{"compound": "alpha-alumina", "space_group": "R-3c", "system": "Ag_i, total spin moment of 1 μB in the +2 charge state and 0 μB in the +1 charge state", "method": "DFT-r2SCAN", "remark": "the same atoms are lower as another defect; such energies were too low in their lab check", "vertical emission energy if radiative (electron capture at charge +2) [eV]": 4.60, "vertical photoionization energy (electron release from charge +1) [eV]": 6.96, "vertical emission energy if radiative (hole capture at charge +1) [eV]": 0.19, "vertical photoionization energy (hole release from charge +2) [eV]": 2.55}
{"compound": "IGZO", "space_group": "P2/m", "system": "Al_Ga–F_i center, no cation disorder, net spin moment per supercell 3 μB in charge state +2 and 2 μB in charge state +1", "method": "DD-r2SCAN", "remark": "the same atoms are lower as another defect; such values missed their lab check", "vertical emission energy if radiative (electron capture at charge +2) [eV]": 1.93, "vertical photoionization energy (hole release from charge +2) [eV]": 2.15}
{"compound": "monoclinic ZrO2", "space_group": "P21/c", "system": "Tc on Zr's site, net spin 1 μB at charge -2 and 2 μB at charge -3", "method": "DD-r2SCAN", "remark": "the spin is unsure; a lower electronic state was found; one charge is never the lowest (negative U); the host also self-traps holes; such values missed their lab check", "vertical emission energy if radiative (hole capture at charge -3) [eV]": 3.61}
{"compound": "m-hafnium oxide", "system": "Si_Hf–Si_Hf center, total spin moment of 0 μB in the 0 charge state and 1 μB in the -1 charge state", "method": "DFT-r2SCAN", "remark": "one charge is never the lowest (negative U); the host also self-traps holes; such energies were too low in their lab check", "vertical emission energy if radiative (hole capture at charge -1) [eV]": 1.74}
{"compound": "hexagonal lanthanum oxide", "space_group": "P-3m1", "system": "C_O, net spin moment: 1 μB for charge +3, 2 μB for charge +2, metastable defect configuration for charge +2", "method": "DD-r2SCAN", "remark": "one charge is never the lowest (negative U); the host also self-traps holes; such values missed their lab check", "vertical emission energy if radiative (hole capture at charge +2) [eV]": 3.28, "vertical photoionization energy (hole release from charge +3) [eV]": 5.65}
{"compound": "β-gallium oxide", "space_group": "C2/m", "system": "P_O, at the O site with 4 Ga neighbors (average distance 2.01 Å), spin moment 1 μB in the +4 charge state and 0 μB in the +3 charge state", "method": "DFT-HSE06", "remark": "it has rearranged away from the named sites; one charge is never the lowest (negative U); the same atoms are lower as another defect; an unsure charge correction; the host also self-traps holes; such energies were too low in their lab check", "vertical emission energy if radiative (hole capture at charge +3) [eV]": 0.27, "vertical photoionization energy (hole release from charge +4) [eV]": 3.46}
{"compound": "anatase TiO2", "space_group": "I41/amd", "system": "vacancy of Ti, net spin 1 μB at charge -3 and 0 μB at charge -4", "method": "DD-r2SCAN", "remark": "one charge is never the lowest (negative U); such values missed their lab check", "vertical emission energy if radiative (electron capture at charge -3) [eV]": 0.96}
{"compound": "4H-silicon carbide", "space_group": "P63mc", "system": "Mg_Si–Mg_Si center, hk configuration on the Si sublattice, M = 2 μB (q = 0) and 3 μB (q = -1), metastable geometry in the 0 charge state", "method": "DFT-r2SCAN", "remark": "may be a broken-symmetry spin state; the spin is unsure; such energies were too low in their lab check", "vertical emission energy if radiative (electron capture at charge 0) [eV]": 1.99, "vertical photoionization energy (electron release from charge -1) [eV]": 2.41, "vertical emission energy if radiative (hole capture at charge -1) [eV]": 0.19, "vertical photoionization energy (hole release from charge 0) [eV]": 0.62}
{"compound": "diamond cubic silicon", "system": "Ge_Si–N_Si center, total spin moment of 0 μB in the +1 charge state and 1 μB in the 0 charge state", "method": "HISS", "remark": "such values missed their lab check", "vertical emission energy if radiative (electron capture at charge +1) [eV]": 0.40, "vertical photoionization energy (electron release from charge 0) [eV]": 1.26, "vertical emission energy if radiative (hole capture at charge 0) [eV]": 0.16, "vertical photoionization energy (hole release from charge +1) [eV]": 1.03}
{"compound": "HZO", "space_group": "Pc", "system": "S_O, O site, CN = 2 Hf + 1 Zr, ⟨d⟩ = 2.11 Å, M = 0 μB (q = +2) and 1 μB (q = +1), metastable geometry for q = +1", "method": "HISS", "remark": "a lower electronic state was found; one charge is never the lowest (negative U); such values missed their lab check", "vertical emission energy if radiative (electron capture at charge +2) [eV]": 0.44}